DFT results

polar Pca2₁ phase of ZrO₂ with 18.8 cat.% Sn, zero pressure, one Zr₂₆Sn₆O₆₄ SQS | r2SCAN+rVV10 | mean BEC of Sn: 4.54 e | mean BEC of Zr: 5.33 e | mean BEC of O: -2.59 e